Task: estimate the DFT-HSE06 result for a sheet of Zr3TaSe8.
Answer: density of states within about 0.4 eV of the Fermi level 0.275 states/eV per atom

Q: What does r2SCAN+SOC give for the Ti_V defect in NiV3 (Pm-3n) (site fraction 1/24)?
A: The density of states within about 0.4 eV of the Fermi level is 1.226 states/eV per atom.

Q: What does optB88-vdW give for Pt2SnHfSe8 (C2/m)?
A: The density of states within about 0.4 eV of the Fermi level is 0.251 states/eV per atom.

Task: estimate the r2SCAN+rVV10 result for the Sb_Cd defect (site 2 of 2) in Cd3CaO4 (P4/mmm) (8.33% Sb substitution).
Answer: density of states within about 0.4 eV of the Fermi level 0.055 states/eV per atom

Task: estimate the AM05 result for LaGe3 (R-3m).
Answer: density of states within about 0.4 eV of the Fermi level 0.483 states/eV per atom

Q: What does DFT-HSE06 give for the neutral Al_Cu defect in AlZnCu2Te4 (I-42m) (32-atom supercell)?
A: The density of states within about 0.4 eV of the Fermi level is 0.261 states/eV per atom.

Q: What does DFT-r2SCAN give for Sn8CoCa2 (P4/mmm)?
A: The density of states within about 0.4 eV of the Fermi level is 0.414 states/eV per atom.

Task: estimate the DFT-PBEsol result for the neutral H_i defect in InZrSb2 (Amm2) (24-atom supercell).
Answer: density of states within about 0.4 eV of the Fermi level 0.357 states/eV per atom

Task: estimate the N12-SX result for In substituting for Mg in MgSn2 (R32) (1 in 8) (remark: doubtful).
Answer: density of states within about 0.4 eV of the Fermi level 0.350 states/eV per atom

Q: What does DFT-r2SCAN give for the neutral O_i defect in Nb2PtSe6 (C2/m) (27-atom supercell)?
A: The density of states within about 0.4 eV of the Fermi level is 0.200 states/eV per atom.

Q: What does v2-sregTM give for Sr3RhN3 (P63/m)?
A: The density of states within about 0.4 eV of the Fermi level is 0.617 states/eV per atom.

Q: What does DFT-r2SCAN give for Pb substituting for Mo in MoPt2 (Cmcm) (1 in 12)?
A: The density of states within about 0.4 eV of the Fermi level is 0.574 states/eV per atom.

Task: estimate the DFT-PBEsol result for the Pb_Sb defect (5-fold site) in Cu2LaSb2 (Cmme) (site fraction 1/12).
Answer: density of states within about 0.4 eV of the Fermi level 0.288 states/eV per atom

Q: What does DFT-PBEsol give for the neutral V_Mn defect in Ga3Ir4Mn (I4/mmm) (32-atom supercell)?
A: The density of states within about 0.4 eV of the Fermi level is 0.346 states/eV per atom, the spin polarisation near the Fermi level is 52.20 %, the net spin moment of the cell is 11.5 μB and the largest spin moment on one atom is 3.486 μB.

Q: What does r2SCAN+SOC give for the neutral Au_Cu defect in CuAu4 (C2/m) (30-atom supercell)?
A: The density of states within about 0.4 eV of the Fermi level is 0.279 states/eV per atom.

Task: estimate the DFT-PBEsol result for the Li_Ag defect in AgBa2 (P-3m1) (site fraction 1/9).
Answer: density of states within about 0.4 eV of the Fermi level 1.111 states/eV per atom